Q: What does DFT-HSE06 give for cubic LaAl intermetallic in Pm-3m, cubic (using the YAl cell parameters)?
A: The DOS within ~0.2 eV of E<sub>F</sub> is 0.211 states/eV per atom and the mean Fermi speed is 6.137 10⁵ m/s.

Q: What does WC give for orthorhombic ordered NbW<sub>0.5</sub>Mo<sub>0.5</sub> in Pmmm, orthorhombic?
A: The DOS within ~0.2 eV of E<sub>F</sub> is 0.646 states/eV per atom and the mean Fermi speed is 7.059 10⁵ m/s.

Q: What does BLYP give for orthorhombic SrCuGa<sub>2</sub>Sn intermetallic in Imm2, orthorhombic?
A: The DOS within ~0.2 eV of E<sub>F</sub> is 0.398 states/eV per atom.

Q: What does DFT-r2SCAN give for tetragonal YNiSiN in P4/nmm, tetragonal?
A: The DOS within ~0.2 eV of E<sub>F</sub> is 0.363 states/eV per atom.